First-principles data

Formula & Case & Theory & Remark & Result \\
\hline
hydrogen interstitial (H_i) in a-In-Ga-Zn-O with In:Ga:Zn = 1:4:1 & 174-atom supercell, sample 8 & HSE06 (relaxed in HSE06) & a learned potential made the glass; the activation energy is too high, to judge by measurements & long-range migration barrier from the deepest site (charge +1) 1.60 eV \\
reaction Al(CH3CH(CH2)CH3)(Cp)* → Al(CH3CH(CH2)CH3)* + (Cp)* on Al-terminated RuAl(100) & - & harmonic transition-state theory on rev-vdW-DF2 & this method missed its lab check on barriers & log10 of the forward rate constant in s⁻¹ (200 °C) 7.3; log10 of the forward rate constant in s⁻¹ (300 °C) 8.5; log10 of the forward rate constant in s⁻¹ (400 °C) 9.3; log10 of the backward rate constant in s⁻¹ (300 °C, per site at unit coverages) 10.0 \\
vacant O site near the interface of the Hf$_{0.5}$Zr$_{0.5}$O$_{2}$/SiO$_{2}$ stack on the (001) face of Si & 1.7 Å into the amorphous SiO2 from interface 3, the second interface of SiO2 with Hf0.5Zr0.5O2, at a site bonded to 2 Si & HSE06 hybrid DFT & one site in one model; a metastable level; not converged with the cell's size; this method missed its lab check & transition level above valence band of Si (+2/+1) 1.03 eV; transition level below conduction band of Si (+2/+1) 0.09 eV; transition level above valence band of amorphous Hf0.5Zr0.5O2 (+2/+1) 4.32 eV; transition level below conduction band of amorphous Hf0.5Zr0.5O2 (+2/+1) 0.99 eV; transition level above valence band of amorphous SiO2 (+2/+1) 4.87 eV; transition level below conduction band of amorphous SiO2 (+2/+1) 2.60 eV \\
amorphous In-Ga-Zn-O (In:Ga:Zn = 1:2:1) & 10 O atoms (those within 4 Å of the defect) at an O vacancy (charge 0; the missing O was bonded to 3 In; nearest metals In at 1.8 Å, In at 2.0 Å, In at 2.6 Å, Ga at 3.4 Å and Ga at 4.0 Å) & r2SCAN meta-GGA & not checked against measurements; a learned potential made the glass; includes a lasting rearrangement of the glass & mean initial-state O 1s binding-energy shift (relative to the same atoms without the defect) -0.05 eV \\